Simulation summary

Task: estimate the PBEsol result for Sb substituting for Si in high-pressure clinoenstatite (MgSiO3) (space group C2/c) (12.5% Sb).
Answer: total spin magnetic moment of the cell 1 μB and highest spin magnetic moment among all atomic sites 0.202 μB

Task: estimate the HSE06 result for the (11-20) surface of MgPbSe3Sn (space group P3m1) (4.1 Å thin film).
Answer: mean nearest-neighbor separation 2.674 Å, vertical distance between the film's topmost and bottommost nuclei 2.124 Å and minimum interatomic distance 2.604 Å

Q: What does r2SCAN give for neutral antisite Sn on the Nb sublattice in full-Heusler NbNi2Sn (32-atom supercell, elemental reference states)?
A: The E_form is 1.3 eV.

Q: What does HISS give for a Sb-for-As substitution (site 6 of 8) in Al3As8B4In (space group Cm) (on 1 of 24 sublattice sites)?
A: The density of states within about 0.4 eV of the Fermi energy is 0.016 states/eV per atom.

Q: What does PBEsol give for the (101) surface of Co2IrTi3 (space group P4/mmm) (8.4 Å thin film)?
A: The surface energy per unit area is 2.6 J/m^2.

Task: estimate the PBEsol result for a Nb-for-La substitution in rhombohedral perovskite GaLaO3 (on 1 of 6 sublattice sites).
Answer: total spin magnetic moment of the cell 1.938 μB and highest spin magnetic moment among all atomic sites 0.976 μB

Task: estimate the LDA result for BaSi2 (space group C2/m).
Answer: density of states within about 0.2 eV of the Fermi energy 0.367 states/eV per atom

Task: estimate the MS1 result for Cd4SSeTe2 (space group Pm) (remark: doubtful: it includes the strain energy of another functional's geometry).
Answer: heat of formation -0.5 eV per atom

Task: estimate the MACE-MPA-0 (machine-learned potential) result for a neutral Sn self-interstitial in Se2SnTe2Ti (space group P2/m) (24-atom supercell, elemental reference states) (remark: doubtful: it includes the strain energy of another functional's geometry).
Answer: E_form 0.2 eV

Task: estimate the r2SCAN result for a neutral Ta vacancy (site 2 of 5) in Zr3Ta5C8 (space group Cm) (48-atom cell, from the pure elements).
Answer: E_form 5.8 eV

Q: What does PBEsol give for Mg3Zr2 (space group R-3m)?
A: The heat of formation is 0.0 eV per atom.

Q: What does PBEsol give for a Pb-for-Si substitution (site 8 of 10) in GeSi10Sn (space group Pmm2) (on 1 of 20 sublattice sites)?
A: The substitution energy E_sub is 1.1 eV.